HSE predicts that TiHfNS (P-3m1) (remark: doubtful: it includes the strain energy of another functional's geometry) has a formation energy of -1.62 eV/atom. DFT-LDA gives ZrHf₃CN₃ (P4/mmm) a volume of 11.5 Å³/atom. MACE-MPA-0 (machine-learned potential) predicts that Ni₂CuMo (I-4m2) has a volume of 12.3 Å³/atom. HSE predicts that CuAlTe₂ (copper aluminum telluride) (R3m) ([1-100] axis strained uniaxially by +1.5%) has an energy relative to the unstrained cell of 1.298 meV/atom and a uniaxial stress, positive in tension of 0.989 GPa.